We ran r²SCAN on Co3IrO6 [R3] and found that its theoretical density is 8.50 g/cm³, its E_compound − E_competing phases is 126 meV/atom and its E_coh per atom is 4.95 eV/atom.

We ran r²SCAN+rVV10 on Ag₃P (trisilver phosphide) [I-43d, #220] (no spin) and found that its theoretical density is 8.07 g/cm³ and its E_coh per atom is 3.17 eV/atom.

We ran r²SCAN+U on VWO4 [P21/c] and found that its theoretical density is 7.56 g/cm³, its E_compound − E_competing phases is 26 meV/atom and its electronic DOS g(E_F) is 0.03 per eV per atom.

We ran r²SCAN on NiLaAsO₆ [P6₃22, #182] and found that its theoretical density is 5.68 g/cm³ and its E_coh per atom is 5.16 eV/atom.

We ran r²SCAN on Na5B6C6 [P-31m] and found that its theoretical density is 2.48 g/cm³, its E_compound − E_competing phases is 62 meV/atom, its E_coh per atom is 5.28 eV/atom and its electronic DOS g(E_F) is 0.18 per eV per atom.

When Tc₂Y [P2₁3, #198] (no spin) is calculated with r²SCAN, the theoretical density is 8.56 g/cm³, the E_coh per atom is 5.69 eV/atom and the electronic DOS g(E_F) is 1.044 per eV per atom.

We ran r²SCAN on Ba2RuH6 [Fm-3m] and found that its theoretical density is 4.89 g/cm³, its E_compound − E_competing phases is -191 meV/atom and its E_coh per atom is 3.38 eV/atom.

When GaPd₃ [I4/mmm, #139] is calculated with r²SCAN, the theoretical density is 11.02 g/cm³, the E_coh per atom is 4.25 eV/atom and the electronic DOS g(E_F) is 0.36 per eV per atom.

We ran r²SCAN on Nb₃La₃Sr₂O₁₄ [P2₁, #4] and found that its theoretical density is 5.68 g/cm³, its E_compound − E_competing phases is 22 meV/atom and its E_coh per atom is 6.74 eV/atom.

We ran r²SCAN+rVV10 on InAuS₂ [I-42d, #122] and found that its theoretical density is 6.55 g/cm³, its E_coh per atom is 3.52 eV/atom and its electronic DOS g(E_F) is 0.006 per eV per atom.

When Li2Ti3O6 [I41/amd] is calculated with r²SCAN, the theoretical density is 4.13 g/cm³, the E_compound − E_competing phases is 15 meV/atom, the E_coh per atom is 6.12 eV/atom and the electronic DOS g(E_F) is 0.23 per eV per atom.

We ran r²SCAN on BaSiO₃ (barium metasilicate) [R-3m, #166] and found that its theoretical density is 5.98 g/cm³, its E_compound − E_competing phases is 256 meV/atom and its E_coh per atom is 6.03 eV/atom. In experiments on BaSiO3 (P212121), the density is 4.4 g/cm³.

When BaBiF [P4/nmm] is calculated with r²SCAN+rVV10, the theoretical density is 6.74 g/cm³, the E_compound − E_competing phases is 81 meV/atom, the E_coh per atom is 4.32 eV/atom and the electronic DOS g(E_F) is 0.24 per eV per atom.

When Re₂Mo₄PbSe₂S₆ [P-1, #2] is calculated with r²SCAN, the theoretical density is 7.40 g/cm³, the E_compound − E_competing phases is 15 meV/atom and the E_coh per atom is 4.96 eV/atom.

When TiNbVO6 [C2/m] is calculated with r²SCAN, the theoretical density is 4.28 g/cm³, the E_compound − E_competing phases is 4 meV/atom and the E_coh per atom is 6.62 eV/atom.

We ran r²SCAN+rVV10 on ordered In₀.₂₅Ga₀.₇₅Se [P3m1, #156] and found that its theoretical density is 5.15 g/cm³, its E_compound − E_competing phases is 19 meV/atom and its E_coh per atom is 3.46 eV/atom.